Task: estimate the HSE06 result for a rhodium interstitial (Rh_i) in wurtzite gallium mononitride in #186 (charge +2, spin 1/2, about Cs symmetry, nucleus: N with 4 Ga at 1.94 to 2.06 Å and 1 Rh at 2.28 Å, 2.28 Å from the atom with the most spin).
Answer: isotropic ¹⁴N hyperfine coupling a 39.3 MHz, axial ¹⁴N hyperfine coupling b (A∥ = a + 2b) 5.08 MHz, quadrupole coupling eQVzz/h of ¹⁴N 0.75 MHz, field-gradient asymmetry η 0.60, net spin on the atom (in its Voronoi cell) 0.105 electrons and net s spin on the atom (in its PAW sphere) 0.014 electrons

Task: estimate the PBEsol on HSE06 geometries result for Pt on Al's site in wurtzite AlN in P63mc (charge -2, spin 1/2, about C1 symmetry, nucleus: N with 3 Al at 1.80 to 1.85 Å and 1 Pt at 2.18 Å, 2.18 Å from the atom with the most spin).
Answer: isotropic ¹⁴N hyperfine coupling a 8.73 MHz, axial ¹⁴N hyperfine coupling b (A∥ = a + 2b) 5.55 MHz, quadrupole coupling eQVzz/h of ¹⁴N 1.93 MHz and net spin on the atom (in its Voronoi cell) 0.117 electrons

Task: estimate the PBEsol on HSE06 geometries result for an oxygen–vacancy defect pair (ON–VB) in boron nitride in #216 (charge -1, spin 1/2, about Cs symmetry, nucleus: N with 3 B at 1.47 to 1.49 Å, 2.74 Å from the atom with the most spin, mean of 2 alike).
Answer: isotropic ¹⁴N hyperfine coupling a 12.7 MHz, axial ¹⁴N hyperfine coupling b (A∥ = a + 2b) 7.40 MHz, quadrupole coupling eQVzz/h of ¹⁴N -1.89 MHz and net spin on the atom (in its Voronoi cell) 0.144 electrons